Simulation summary

Crystal  Space group  System  Method  Result
PdCsO₆Br  P312  +1.5% (11-20) biaxial strain  HLE17  calculated smallest direct gap 1.743 eV
C₇H₅Br₂NO₂  P-1  -  HSE06+D3(BJ)  calculated smallest direct gap 3.770 eV; hole mass (harmonic mean over directions) 2.558 m_e
C₉H₇N₃  P-1  -  rVV10  calculated smallest direct gap 2.062 eV
MoPb₃O₆  C2/m  -  DFT (r2SCAN)  calculated smallest direct gap 1.176 eV